compound  symmetry  system  method  remark  result
Al3Zr12Mg  P4/mmm  In substituting for Al (site 2 of 2), substitution level 1/6  r²SCAN  -  DOS near E_F (about ±0.4 eV) 0.852 states/eV per atom
Sn2Ir  Fm-3m  -  HSE  -  DOS near E_F (about ±0.4 eV) 0.351 states/eV per atom
La2ZnGa3Al4  P-4m2  Si substituting for Ga (5-fold site), 1 in 12  GGA-PBEsol  -  DOS near E_F (about ±0.4 eV) 0.422 states/eV per atom
Hf2STe3  C2/m  -  DFT-LDA  -  DOS near E_F (about ±0.4 eV) 0.241 states/eV per atom
4H(b)-TaSe2  -  Ge substituting for Se (site 1 of 2), substitution level 1/24  r²SCAN  -  DOS near E_F (about ±0.4 eV) 0.514 states/eV per atom
Bi3Hf2Cu  P-4m2  Ge substituting for Bi (8-fold site), substitution level 1/12  r²SCAN  -  DOS near E_F (about ±0.4 eV) 0.548 states/eV per atom
D03 AlCu3  -  Si substituting for Al, substitution level 1/8  HSE12  -  DOS near E_F (about ±0.4 eV) 0.216 states/eV per atom
CoPdSi4  R-3m  -  HSE  -  DOS near E_F (about ±0.4 eV) 0.151 states/eV per atom
RuTlTeO6  P312  -  GGA-PBEsol  -  DOS near E_F (about ±0.4 eV) 0.427 states/eV per atom; spin polarisation near the Fermi level -19.37 %; maximum local spin moment 0.854 μB
Ga2AgSe4  P-42m  Mn substituting for Ag, substitution level 1/4  HISS  -  DOS near E_F (about ±0.4 eV) 0.156 states/eV per atom; spin polarisation near the Fermi level 66.51 %; total spin magnetic moment of the cell 2 μB; maximum local spin moment 4.604 μB
Pd14CrTe  P4/mmm  -  rMS-RPBEl  -  DOS near E_F (about ±0.4 eV) 1.228 states/eV per atom; spin polarisation near the Fermi level 17.46 %; maximum local spin moment 3.319 μB
Al3Cr2  P4_132  -  GGA-PBEsol  -  DOS near E_F (about ±0.4 eV) 0.796 states/eV per atom
CuSr2Ba  R3m  Ca substituting for Sr (site 2 of 2), substitution level 1/14  GGA-PBEsol  -  DOS near E_F (about ±0.4 eV) 1.042 states/eV per atom
Ni4CaO8  R-3m  Cu substituting for Ni (site 1 of 2), substitution level 1/8  r²SCAN  -  DOS near E_F (about ±0.4 eV) 0.410 states/eV per atom; spin polarisation near the Fermi level 17.53 %; total spin magnetic moment of the cell 4.21 μB; maximum local spin moment 1.625 μB
CuCo3S8  R-3  -  r²SCAN  -  DOS near E_F (about ±0.4 eV) 0.540 states/eV per atom
MoNbSSe3  Pmm2  -  optB88-vdW  -  DOS near E_F (about ±0.4 eV) 0.518 states/eV per atom
ordered Sn0.5Ge0.5In2Se4  R3m  -  r²SCAN-L  -  DOS near E_F (about ±0.4 eV) 0.238 states/eV per atom
WRbCl6  R-3m  -  r²SCAN+rVV10  doubtful: the cells may be in different spin or electronic states, so their differences needn't come from the stated change  DOS near E_F (about ±0.4 eV) 0.887 states/eV per atom
TaTi3N  Pm-3m  C substituting for N, substitution level 1/8  r²SCAN  -  DOS near E_F (about ±0.4 eV) 0.616 states/eV per atom
AlPt2Y  R-3m  neutral Al-on-Pt antisite defect, supercell of 32 atoms  GGA-PBEsol  -  DOS near E_F (about ±0.4 eV) 0.462 states/eV per atom
CuSnSb2  I-42d  neutral Sn vacancy, 32-atom cell  EV93  -  DOS near E_F (about ±0.4 eV) 0.516 states/eV per atom
C15 TiCo2  Fd-3m  Pb substituting for Ti, 1 in 8  DFT-LDA  -  DOS near E_F (about ±0.4 eV) 1.432 states/eV per atom
GaMn  R-3m  Cu substituting for Mn (site 1 of 3), substitution level 1/13  r²SCAN  -  DOS near E_F (about ±0.4 eV) 0.538 states/eV per atom; spin polarisation near the Fermi level -51.96 %; total spin magnetic moment of the cell 39.04 μB; maximum local spin moment 3.565 μB
LaSc2Ga2  I4/mmm  -  HSE  -  DOS near E_F (about ±0.4 eV) 0.618 states/eV per atom